Formula & Symmetry & System & Theory & Remark & Q$_{Bader}$(Sb), q = +1 [e] \\
\hline
Mg3CdTe4 & P-43m & Sb on Te's site, an ordered alloy & r2SCAN+rVV10 & this charge state isn't settled & -1.17 \\